Crystal; Symmetry; Functional; Width of hyperbolic range [eV]; Mean interband ε2 from 800 to 2500 nm
rhombohedral Sc2RuGa3; R-3m; DFT-r2SCAN; 0.00; 30